Simulation summary

Within GGA-PBEsol, Y2Co5Sb2 (yttrium cobalt antimonide) [P4/mmm, No. 123] is found to have a net magnetic moment μ of 0.46 μB per atom.
MgCd2HgSe4 (magnesium cadmium mercury selenide) [P3m1, No. 156] was studied in r²SCAN, where its electron effective mass equals 0.09 m_e.
Within PBEsol+DMFT, C15 NbCr2 (uniaxially strained by +1% along [110]) is found to have a largest local d moment surviving at long times in the paramagnet of 0.266 Bohr magnetons, a largest instantaneous d-electron local moment of 2.009 Bohr magnetons and a QP mass enhancement of 1.260.
Within MACE-MPA-0 (machine-learned potential), Ni2Si3Ge [Pn-3m] is found to have a G_VRH of 42.89 GPa, a Young's modulus (Voigt–Reuss–Hill average) of 116.8 GPa, a single-crystal elastic constant C11 of 199.4 GPa, a single-crystal elastic constant C12 of 112.1 GPa, a single-crystal elastic constant C44 of 42.41 GPa and a Poisson's ratio (Hill) of 0.362.
intermetallic V6AlGa [P-4m2, No. 115] (-1.5% (001) biaxial strain) was studied in r²SCAN, where its computed energy gap equals 0.00 eV.
MoVS2Se2 [P-6m2, No. 187] was studied in rVV10 (remark: without LO-TO splitting), where its highest-frequency Γ mode without LO–TO splitting equals 383 cm-1.
Within PET-OMAD-S (machine-learned potential), GeBi2Se2Te2 [R-3m, No. 166] (remark: doubtful: it relaxed to a cell whose proportions differ from the given one's by over 8%) is found to have a bulk modulus B0 of 45 GPa.
SrSiVBiO8 [P3, No. 143] was studied in PET-OMat-S (machine-learned potential), where its V/N equals 14.1 Å^3/atom.
intermetallic Y3PdCd2 [P4/mmm, No. 123] was studied in r²SCAN, where its V/N equals 24.4 Å^3/atom.
Within SCAN+rVV10, Al5GaP5As [Pmm2, No. 25] is found to have an electron effective mass of 0.32 m_e.
Within rVV10, C20H10N4O2 [P-1] (at 3 GPa) is found to have a computed energy gap of 1.04 eV.
Sr2CuF8 (strontium copper fluoride) [C2/m, No. 12] was studied in r²SCAN, where its mean Sr-site bond distance (CN = 8) equals 2.500 Å.
Within r²SCAN+D3(BJ), SbB2NAs2 [Imm2] (at 1 GPa) is found to have a maximum first-shell B–neighbour separation r_max of 2.044 Å and a volumetric change of -1.234 %.
Sc4PAsBi2 [P2/m, No. 10] (P2/m ordering, 46% unlike pairs) was studied in LDA, where its computed energy gap equals 0.00 eV.
MoVTe4 (molybdenum vanadium telluride) [P-3m1, No. 164] was studied in r²SCAN+rVV10, where its cell parameter a equals 3.577 Å, its unit-cell parameter c equals 28.19 Å, its crystallographic density Dx equals 6.989 g/cm3, its mean NN distance equals 2.717 Å, its smallest first-neighbour distance of molybdenum equals 2.730 Å and its maximum first-shell Mo–neighbour separation r_max equals 2.730 Å.
Within SevenNet-0 (machine-learned potential), Be2CdTe3 (beryllium cadmium telluride) [I4/mmm, No. 139] is found to have an enthalpy of formation of 0.00 eV per atom.
tungsten thiotetrachloride [P-1, No. 2] was studied in HSE12s, where its computed energy gap equals 2.77 eV.
LaNa3Te3 (lanthanum sodium telluride) [R-3, No. 148] was studied in rMGGAC, where its computed Eg^dir equals 3.072 eV.
Within HSE06+D3, Ga5H9 (gallium hydride) [I4mm, No. 107] (under an applied pressure of 2 GPa) is found to have a V/N of 14.1 Å^3/atom.
Within r²SCAN, hcp magnesium [P6_3/mmc, No. 194] (+1% (0001) biaxial strain) (remark: doubtful: the k-mesh, or the interpolation on it, may be too coarse; without LO-TO splitting) is found to have a highest-frequency Γ mode without LO–TO splitting of 265 cm-1. Measurements on unstrained Mg (hcp, P63/mmc) find a highest zone-centre phonon of 7.23 THz (290 K, Γ3+ mode, from force-constant fit to measured phonon data).
Y2Co2In [Immm] was studied in r²SCAN, where its crystallographic density Dx equals 6.628 g/cm3, its mean NN distance equals 2.616 Å, its cell parameter a equals 4.268 Å, its cell parameter along the b axis equals 5.712 Å, its unit-cell parameter c equals 8.437 Å and its Co-site bond distance averaged over the first neighbor shell equals 2.200 Å.
BaZrN2 [I-42d] was studied in r²SCAN, where its V/N equals 19.4 Å^3/atom.
Within r²SCAN, Ti2Pd2GaSb (titanium palladium gallium antimonide) [Ama2, No. 40] (remark: doubtful) is found to have an electron effective mass of 1.13 m_e.
Within r²SCAN, intermetallic PtPdZnGa [P4mm, No. 99] (in the PtPdAgGa lattice) is found to have a Debye temperature derived from elastic moduli of 235.3 K.
CaWSe4 (calcium tungsten selenide) [I4_1/a, No. 88] was studied in PET-MAD-S 1.6 (machine-learned potential), where its V/N equals 27.5 Å^3/atom.
Ge6SSe4Te [Cm] (at 3 GPa) was studied in vdW-DF-cx, where its computed Eg^dir equals 0.325 eV.
Within GGA-PBEsol, Tl2SnBr6 (thallium tin bromide) [Fm-3m, No. 225] is found to have a bulk modulus B0 of 22 GPa.
Ge5S2Se8 [C2/m, No. 12] was studied in rev-vdW-DF2, where its V/N equals 22.4 Å^3/atom.
Within BEEF-vdW, YTlSeTe [P-6m2] is found to have a single-crystal elastic constant C13 of 19.92 GPa, a single-crystal elastic constant C33 of 57.61 GPa, a single-crystal elastic constant C44 of 17.84 GPa, a Poisson's ratio (Hill) of 0.261, an aggregate compressional wave velocity VP of 3.017 km/s and a polycrystalline transverse sound velocity of 1.717 km/s.
AuC6F5 [Cmcm, No. 63] was studied in HSE06+D3, where its computed Eg^dir equals 3.878 eV.
Pt3Si (platinum silicide) [Pm-3m, No. 221] was studied in MACE-MPA-0 (machine-learned potential), where its aggregate compressional wave velocity VP equals 4.465 km/s, its polycrystalline transverse sound velocity equals 1.985 km/s and its Debye temperature derived from elastic moduli equals 271.8 K.
Within rVV10, C2H7N3S2 [P-1, No. 2] (under an applied pressure of 3 GPa) (remark: doubtful: the cell may not be fully relaxed) is found to have a computed energy gap of 1.30 eV.